crystal	symmetry	system	functional	remark	result
CaMn3P4O14	P21/c	-	r2SCAN+U	the magnetic order is undecided	total magnetic moment per atom 0.23 μB per atom
VTaC	P3m1	(01-11) surface plane	DFT (r2SCAN)	-	surface formation energy 2.58 J/m²
NiSeO4·H2O	C2/c	-	r2SCAN+U	-	volume 10.4 Å³/atom
TaTiSe4	P2/m	-	r2SCAN+rVV10	-	formation energy from the elements -1.11 eV per atom
KNaPrNbO5	P4/nmm	-	DFT (r2SCAN)	-	volume 15.3 Å³/atom
Co3Fe2Si	P-3m1	(0001) surface plane	DFT (r2SCAN)	-	surface formation energy 2.63 J/m²
Tl2SnO3	Pnma	-	DFT (r2SCAN)	-	D_calc 9.10 g/cm^3; E_hull (compound itself excluded from the hull) -27 meV per atom; energy of cohesion 3.95 eV per atom
InLiS2	R-3m	-	r2SCAN+rVV10	-	formation energy from the elements -1.12 eV per atom
Sc6SeO12	R-3	-	DFT (r2SCAN)	-	bulk modulus K 184 GPa
In4NiLa	Cmcm	(112) surface plane	RPBE	-	H adsorption energy (RPBE) -0.39 eV; adsorption energy of NH2 calculated with the RPBE functional -0.46 eV; ΔE(*H) − ΔE(*NH2) (GGA-RPBE) 0.07 eV
ZnNb4Si	P4/mcc	(100) surface plane	the study of adsorption in BEEF-vdW (on RPBE's structures)	-	standard deviation of the hydrogen adsorption energy over the BEEF-vdW ensemble 0.06 eV
weberite-type TaY3O7	C2221	(011) surface plane	HSE06, as a correction to r2SCAN	-	EA (HSE06) 2.08 eV; ionisation energy calculated with HSE06 7.31 eV